DFT results

RbTlAu2I4 [I222] by LDA => direction-averaged hole mass m_h (harmonic mean) 2.706 m0